Simulation summary

When VSnS4 [P3m1] is calculated with r2SCAN+rVV10 (remark: doubtful: it includes the strain energy of another functional's geometry), the E_form is -0.76 eV/atom.
We ran DFT-PBE on O6RuSnSr2 [P4/mmm] (remark: doubtful: it includes the strain energy of another functional's geometry) and found that its E_form is -1.93 eV/atom.